DFT results

## AgGaSn2 in P4/mmm, #123
r²SCAN results
average QTAIM charge of Ag: -0.18 e
average QTAIM charge of Ga: 0.03 e
average QTAIM charge of Sn: 0.07 e

## CsAgAlF6 in Pnma, #62
r²SCAN results
average QTAIM charge of Cs: 0.95 e
average QTAIM charge of Ag: 1.31 e
average QTAIM charge of Al: 2.64 e
average QTAIM charge of F: -0.82 e

## CsRb2Ge2Br7 in C2/m, #12
r2SCAN+rVV10 results
average QTAIM charge of Cs: 0.87 e
average QTAIM charge of Rb: 0.87 e
average QTAIM charge of Ge: 0.99 e
average QTAIM charge of Br: -0.65 e

## Ba8IrPdAu2 in P2/m, #10
r²SCAN results
average QTAIM charge of Ba: 0.91 e
average QTAIM charge of Ir: -2.17 e
average QTAIM charge of Pd: -1.76 e
average QTAIM charge of Au: -1.69 e

## Ni15Zn4Ge in P4/mmm, #123
r²SCAN results
average QTAIM charge of Ni: -0.10 e
average QTAIM charge of Zn: 0.32 e
average QTAIM charge of Ge: 0.22 e

## ZrAsH in P-6m2, #187
r²SCAN results
average QTAIM charge of Zr: 1.82 e
average QTAIM charge of As: -1.27 e
average QTAIM charge of H: -0.55 e

## YTiZn2 in P4/mmm, #123
r²SCAN results
average QTAIM charge of Y: 1.43 e
average QTAIM charge of Ti: 1.05 e
average QTAIM charge of Zn: -1.24 e

## ScV2Fe9 in R-3m, #166
r²SCAN results
average QTAIM charge of Sc: 1.60 e
average QTAIM charge of V: 0.88 e
average QTAIM charge of Fe: -0.37 e

## CsLiPaS3 in Cmcm, #63
r2SCAN+rVV10 results
average QTAIM charge of Cs: 0.82 e
average QTAIM charge of Li: 0.87 e
average QTAIM charge of Pa: 2.23 e
average QTAIM charge of S: -1.30 e

## tetragonal mercuric oxide
r²SCAN results
average QTAIM charge of Hg: 1.00 e
average QTAIM charge of O: -1.00 e

## CsEuSiS4 in P212121, #19
r2SCAN+rVV10 results
average QTAIM charge of Cs: 0.84 e
average QTAIM charge of Eu: 1.80 e
average QTAIM charge of Si: 2.71 e
average QTAIM charge of S: -1.34 e

## La2Fe2I in P63/mmc, #194
r2SCAN+rVV10 results
average QTAIM charge of La: 1.29 e
average QTAIM charge of Fe: -0.89 e
average QTAIM charge of I: -0.81 e